* rhombohedral HgZn3STe3 (space group R3m): SevenNet-l3i5 (machine-learned potential) Hill-averaged shear modulus GH 15.16 GPa, Hill Young's modulus EH 40.67 GPa, elastic stiffness c11 63.93 GPa, elastic stiffness c12 32.76 GPa, elastic stiffness c13 27.39 GPa, elastic stiffness c33 82.07 GPa
* C15 NbCr2 (space group Fd-3m), +2.4% [110] uniaxial strain, lateral dimensions fixed: DFT (PBEsol) DOS within ~0.2 eV of EF 1.169 states/eV per atom, total energy per atom referenced to zero strain 7.967 meV atom⁻¹, uniaxial normal stress (compression negative) 7.755 GPa
* W8Hg (space group I4/mmm), +3.6% uniaxial strain along [001]: r2SCAN+SOC volume per atom 16.6 A^3/atom
* La2Ag3In (space group Cm): DFT (PBEsol) softest optical mode frequency at q = 0 (negative if unstable) 55.83 cm⁻¹, electron-phonon coupling constant λ 0.497, electron mean free path at 300 K 3.632 nm
* CsK2Br3 (space group Immm), at 2 GPa: DFT (PBEsol) static relative permittivity 5.1
* tetragonal Zr-Zn-Sn compound Zr4ZnSn (space group I422): PET-OMat-S (machine-learned potential) (remark: without LO-TO splitting) highest Γ-point phonon frequency 226 cm⁻¹
* BaMgHg2Al2 (space group P-3m1): HISS+SOC volume per atom 24.7 A^3/atom
* γ-indium(II) selenide, -3% [1-100] uniaxial strain: CHGNet 0.3.0+D3(BJ) (machine-learned potential) volume per atom 28.8 A^3/atom
* Rb3CuI2 (space group Immm): HSE06 hybrid DFT (remark: without LO-TO splitting) highest Γ-point phonon frequency 74 cm⁻¹
* rhombohedral Zr-Ir-In compound Zr2Ir3In2 (space group R-3m): SevenNet-l3i5 (machine-learned potential) volume per atom 19.7 A^3/atom
* monoclinic zirconium titanium selenide ZrTiSe4 (space group P2/m), -1.5% (100) biaxial strain: rVV10 length of lattice vector a 6.169 Å, b-axis lattice constant 3.652 Å, lattice parameter c 6.329 Å, ρ_calc 5.299 g/cm^3, average distance from each atom to its closest neighbor 2.616 Å, shortest bond length from Zr to its first coordination sphere 2.689 Å
* chalcopyrite magnesium germanium diphosphide, under +0.75% shear between [100] and [001]: LC-ωPBE+SOC softest optical mode frequency at q = 0 (negative if unstable) 126.8 cm⁻¹